DFT results

* orthorhombic LaMoN$_{3}$ in Pna2$_{1}$: r2SCAN electronic permittivity by r2SCAN 11.74
* triclinic Li$_{5}$Fe$_{4}$SiO$_{4}$(PO$_{4}$)$_{3}$ in P1: r²SCAN+U largest atomic moment 3.34 μB, magnetisation 0.00 T, lead of parallel spins over the best other order -3 meV per magnetic atom
* alpha-rubidium azide in I4/mcm: r2SCAN volume 18.6 Å³/atom
* tetragonal boron thiophosphate in P-42c: rev-vdW-DF2 net magnetic moment 0.00 μB/atom
* triclinic Ta$_{2}$Ru$_{3}$ in P-1: r2SCAN net magnetic moment 0.00 μB/atom
* TaCoSi2 in Cmcm: r2SCAN volume 12.8 Å³/atom
* orthorhombic BiOsO$_{4}$ in Cmcm: HSE06 calculated band gap 1.93 eV
* orthorhombic SrW$_{4}$Ge in Pmma: r2SCAN density 12.22 g/cm³, energy above competing phases 91 meV/atom, cohesive energy 6.41 eV/atom, states at Fermi level 0.50 per eV per atom